Compound, Space group, System, Theory, Result
InGaO3, No. 161, +1.6% isotropic strain within the (11-20) plane, DFT (r2SCAN), strain perpendicular to the (11-20) plane -1.269 %
Pt4S5Se3, Cm, -, MACE-MPA-0 (machine-learned potential), minimum optical phonon frequency ω_min at the Γ point (imaginary modes negative) 84.20 cm⁻¹
SnSi5C6, No. 8, -, DFT (PBEsol), theoretical band gap 1.83 eV
ScNi2In2, P4/nmm, -, DFT (PBE), atomic volume 19.0 A^3/atom
AuGe2, No. 225, -, DFT (LDA), density of states within about 0.2 eV of the Fermi energy 0.507 states/eV per atom; avg. Fermi velocity vF 9.007 10⁵ m/s
MnP-type FeP, No. 62, strained +3% in shear between [100] and [001], PET-OMat-S (machine-learned potential), E(ε) − E(0) 4.592 meV per atom; tangential stress 4.298 GPa
MgZn4O5, No. 160, +1% isotropic strain within the (0001) plane, DFT (PBEsol), electron effective mass m* 0.17 mₑ
Co3NiFe4, No. 229, -4.5% strain applied along the [001] axis, EAM (force field), atomic volume 11.3 A^3/atom